Computed values

Calculations on Co on La's site in hexagonal La2O3 (P-3m1) (charge -2, spin 1, about C1 symmetry, nucleus: La with 7 O at 2.33 to 2.99 Å, 3.43 Å from the atom with the most spin, mean of 2 alike) with DD-PBE0 on HSE06 geometries yield an atomic spin population (Voronoi partitioning) of -0.005 electrons.

Calculations on a freestanding 0.65-nm-thick (11-20)-oriented thin film of molybdenum monophosphide (#187) (4 layers of atoms, upper face decorated with ordered fluorine adatoms (5.6 nm⁻²), J ∥ [0001], T = 300 K) with r²SCAN (remark: not checked against measurements; very sensitive to the Fermi level) yield a Sharvin conductance per width GSh/W at a Fermi-level offset of -0.2 eV of 7.12 G₀/nm, a Sharvin conductance per width GSh/W at a Fermi-level offset of -0.1 eV of 7.73 G₀/nm, a Sharvin conductance per width GSh/W at a Fermi-level offset of +0.1 eV of 4.10 G₀/nm and a Sharvin conductance per width GSh/W at a Fermi-level offset of +0.2 eV of 4.16 G₀/nm.

Calculations on an O atom (bonded to 2 In and 2 Zn; 3.29 Å from the defect) at an O vacancy (charge +2; the missing O was bonded to 2 In and 2 Zn; nearest metals In at 2.4 Å, In at 2.4 Å, Zn at 2.6 Å, Zn at 3.4 Å and Zn at 3.5 Å) in amorphous mixed oxide of indium, gallium and zinc in the atomic proportions 2:1:3 with r²SCAN (remark: not checked against measurements; a learned potential made the glass; without the cell's charged background, about 0.2 eV higher per unit of positive charge; with the core hole its sign may differ) yield an initial-state contribution to the O 1s binding energy shift from the average over O atoms in the defect-free film of 0.30 eV and an initial-state O 1s core-level binding energy shift relative to the same atom in the defect-free structure of 0.30 eV.

Calculations on a gain peak (mostly the umbrella of CH3 bonded to three Mo) in the infrared difference spectrum (after less before, reacting groups only, field normal to the surface, 20 cm-1 line width) of the step AlMe3 → AlMe2* + Me* on bare (110)-oriented Mo (1.1 nm² supercell) with r²SCAN+rVV10 (remark: such values missed their lab check in r2SCAN+rVV10; the product may have lower forms) yield a vibrational frequency in the harmonic approximation of 1249 cm-1.

Calculations on an N atom (bonded to 2 C and Ta; one of 3 alike) of intact adsorbed Ta(NMe2)5 on bare monoclinic ZrO2(-111) (coverage 0.75 per nm²) with r²SCAN+rVV10 (remark: partly dissociated, with a bond stretched by over 18%) yield a smallest bond length d(N–C) of 1.43 angstrom, a length of the longest nitrogen–carbon bond of 1.46 angstrom, a length of the N–Ta bond of 2.02 angstrom and a height z (z = 0 at the top heavy atom of the adsorbate-free surface) of 2.4 angstrom.

Calculations on gaseous SbMe2(NEt2) (name: (diethylamido)dimethylantimony) with ωB97M-V//ωB97X-D3(BJ) yield an E(cation, optimized) − E(cation, neutral geometry) of -0.51 eV.

With PBEsol ΔSCF on r²SCAN+rVV10 geometries, we obtain for an O atom (bonded to C and Si; one of 3 alike) of intact adsorbed (3-aminopropyl)triethoxysilane on amorphous SiO2 with 4.1 F atoms/nm² (surface coverage 0.69 nm⁻²) (remark: not checked against measurements; one small patch, and a learned potential made the glass; the surface is metastable, as it has a lower form) a core-level O 1s binding-energy shift (relative to O bonded to C and Si in gaseous APTES) of 0.62 eV.

With harmonic transition-state theory on RPBE//rev-vdW-DF2, we obtain for the dissociation of Mo(HBr)NBr2* into MoNBr2* and HBr* on Mo/N-terminated β-Mo2N(001) (remark: a bond is so stretched that an adsorbate may be little more than its pieces; the saddle has no imaginary mode on a rigid slab) a log10 of the forward rate constant in s⁻¹ at 200 °C of 12.1, a log10 of the forward rate constant in s⁻¹ at 300 °C of 12.1 and a log10 of the forward rate constant in s⁻¹ at 400 °C of 12.1.

Calculations on the I_S defect in ordered ZnSe0.25S0.75 (#215) (alloy with ordered site occupancies) with r²SCAN with HSE06 band edges + a hydrogenic model with r²SCAN's band mass (remark: the host's gap may be too narrow; this method missed its lab check) yield a (0/+1) level relative to the valence band maximum of 3.00 eV and a (0/+1) level's depth below the conduction band minimum of 0.03 eV.

Calculations on tetragonal P42/nmc HfO2 with Y and Mo substituting 6.25% and 3.12% of the cations, respectively (unstressed, disorder represented by a single Hf29Y2MoO64 quasirandom cell) with LDA (remark: the same calculation in r2SCAN+rVV10 missed its lab check; the tetragonal cell has distorted in this method) yield an energy above the polar orthorhombic phase (Pca2_1) of 29.4 meV per formula unit.

With rev-vdW-DF2, we obtain for the band of the Mo-O stretch of O bonded to Mo (mixed with the bend of OH bonded to Si; one mode per cell) at the reacting site after the step O-H* + MoO2Cl2 → O-MoO2Cl* + HCl on 4H-SiC(0001):OH (1 OH per top Si) (1.0 nm² supercell) (remark: an idealized termination; the product may have lower forms) a vibrational frequency in the harmonic approximation of 944 cm-1.

With r²SCAN+rVV10 with HSE06 band edges, we obtain for the La_Mg defect in ordered Mg0.5Zn0.5Se (#115) (ordered alloy, at the chemical-potential limit that minimizes the defect formation energy, μ_La = -3.4 eV and μ_Mg = -1.3 eV referenced to the elements) (remark: not checked against measurements) a formation energy (charge +1, Fermi level at VBM) of -0.11 eV, a formation energy (charge -1, Fermi level at VBM) of 6.04 eV and a defect formation energy E^f for a mid-gap Fermi level of 1.36 eV.

Calculations on the aqueous cleavage of the Ge-H bond of GeH3-H by F⁻ with NH4⁺ (1 M pre-complexed etchant, +3 explicit H2O, direct reaction, no adduct formed) with PBE0-D3(BJ)/SMD//B3LYP-D4 (remark: this method missed its lab check; ωB97M-V's barriers for Ge and SiGe are far above those from measured etch rates) yield an activation free energy at 25 °C (largest rise from the reactants or any earlier minimum) of 140.9 kJ mol⁻¹ and a lg(k/s⁻¹) per bond from Eyring theory at 25 °C and c(preassociated etchant) = 1 mol/L of -11.9.

With r²SCAN+rVV10, we obtain for a surface Ta atom (bonded to 10 Ta, and to F of the adsorbate; level with the adsorbate-free surface's top heavy atom; one of 4 alike) beside reacted MoF6 (split into F4Mo (on Ta) and 2 × F (on Ta)) on bare Ta(110) (coverage 0.81 per nm²) (remark: other products may be lower) a minimum bond distance r_min(Ta–Ta) of 2.72 angstrom, a max. Ta-Ta bond distance of 3.35 angstrom and a Ta–F bond length to the adsorbate of 2.19 angstrom.

Calculations on the Na_Zn–Va_S pair in zinc-blende ZnS (defect charge of +1) with r²SCAN (remark: such values missed their lab check, which had only other elements) yield a S 2p binding-energy shift from the defect-free crystal in the initial-state approximation (average of 3 atoms 3.2 Å from the defect center) of -0.40 eV, a Zn 2p binding-energy shift from the defect-free crystal in the initial-state approximation (average of 3 atoms 3.4 Å from the defect center) of 1.15 eV, a S 2p binding-energy shift from the defect-free crystal in the initial-state approximation (average of 6 atoms 3.9 Å from the defect center) of 0.58 eV and a S 2p binding-energy shift from the defect-free crystal in the initial-state approximation (average of 3 atoms 4.6 Å from the defect center) of 0.66 eV.

Calculations on the aqueous cleavage of the Si-Ge bond of Si(OH)3-Ge(SiH3)3 (a cluster model of SiGe) by water (3 further explicit waters, in pure water, associative path) with LC-ωPBE-D3(BJ)/SMD//B3LYP-D4 (remark: this method missed its lab check; the change with temperature is unreliable; ωB97M-V's barriers for Ge and SiGe are far above those from measured etch rates) yield a common logarithm of the transition-state theory (TST) rate per bond per second in pure water at 80 °C of 1.1 and a common logarithm of the transition-state theory (TST) rate per bond per second in pure water at 160 °C of 1.5.